[WC] ZrAuZn2 [Fm-3m, No. 225]: volume = 16.2 Å³ per atom
[HSE06] TaNb2N3 [Amm2]: formation energy = -1.29 eV per atom
[LDA] InPt2Te3 [P-3m1, No. 164] (remark: without LO-TO splitting): highest zone-center phonon = 156 cm⁻¹
[TPSS] CdTlAsSe [R3m, No. 160]: volume = 30.9 Å³ per atom
[LDA] CaSnS2 [P4/mmm, No. 123] (remark: without LO-TO splitting): highest zone-center phonon = 246 cm⁻¹
[HSE06] Ba2TlTaO6 [Fm-3m, No. 225], -0.8% uniaxial strain along [001]: lowest optical phonon at the zone centre (negative if imaginary) = -92.54 cm⁻¹
[optB86b-vdW] PbCaF4 [I41/amd, No. 141]: computed smallest direct gap = 4.945 eV
[r2SCAN] ZrO [Fm-3m, No. 225], on the lattice of ZrC (remark: without LO-TO splitting): highest zone-center phonon = 310 cm⁻¹